First-principles data

Ba2Nb2O7 (space group C2/m), electrons / r2SCAN + SOC / highest power factor over relaxation time (300 K): 9.5 ×10¹⁰ W/(m K² s) / highest power factor over relaxation time (600 K): 17 ×10¹⁰ W/(m K² s) / highest power factor over relaxation time (900 K): 23 ×10¹⁰ W/(m K² s)
orthorhombic Ga1 Mn1 S4 Sc1 (space group Pnma), T = 600 K / r²SCAN / lattice thermal conductivity (a): 1.3 W/(m K) / lattice thermal conductivity (b): 1.8 W/(m K) / lattice thermal conductivity (c): 1.9 W/(m K)